Computed values

Crystal	Method	Remark	Reaction barrier referenced to the separately adsorbed reactants [eV]
the reaction H2O* + F* → HF* + OH* on Ru(0001)	optB88-vdW//rev-vdW-DF2	the same calculation in rev-vdW-DF2 missed its lab check; a lower minimum lies just before the saddle	0.30
surface step MoO2(C2H5)Cl* + H* → MoO2Cl* + C2H6* on the (110) face of molybdenum	r2SCAN+rVV10//rev-vdW-DF2	the same calculation in rev-vdW-DF2 missed its lab check; further bonds break past the saddle	1.38